When C substituting for O (3-fold site) in orthorhombic CaZrO3 (Pnma) (1 in 24) is calculated with HSE06 hybrid DFT, the calculated largest gap near E$_F$ is 1.867 eV, the calculated occupied-unoccupied gap is 1.867 eV and the total magnetization of the cell is 2 μB.
When neutral antisite cobalt on the magnesium sublattice in MgCo$_2$BiO$_6$ (R3) (40-atom cell, from the pure elements) is calculated with DFT (PBEsol) (remark: doubtful), the formation energy is 4.2 eV.
When SiGe (Cm) is calculated with DFT-LDA (remark: doubtful: it includes the strain energy of another functional's geometry), the enthalpy of formation is 0.0 eV per atom.
When Fe$_6$ZrGe$_4$ (R$\bar{3}$m) is calculated with r2SCAN meta-GGA (remark: not the ground state), the net spin moment is 1.5 μ_B/atom.